- bare Si(100), with buckled dimers (p(2×2)) versus amorphous Si2N2O with 1.7 NH2, 3.4 OH and 3.4 NH per nm², initial uptake of SnCl4 with no inhibitor, p_precursor = 10 Pa: transition-state theory on HSE06-D3(BJ)//r2SCAN+rVV10 (no better than guessing on published processes) (remark: r2SCAN+rVV10 missed its lab check on sticking probabilities; first steps on ideal surfaces, not a film's selectivity; one patch of a glass that a learned potential made; the slab has a lower form; this approach missed its lab check on selectivity; uptake on Si2N2O may be too high; uptake on bare Si may be too high) base-10 logarithm of the relative uptake rate on bare silicon versus Si2N2O at 250 °C 1.1, base-10 logarithm of the relative uptake rate on bare silicon versus Si2N2O at 400 °C 1.8, base-10 logarithm of the relative uptake rate on bare silicon versus Si2N2O at 550 °C 2.4